First-principles data

AlPt2Ti, (110)-oriented slab, thickness: approx. 8 Å | HSE12s | density of states within about 0.2 eV of the Fermi energy: 0.478 states/eV per atom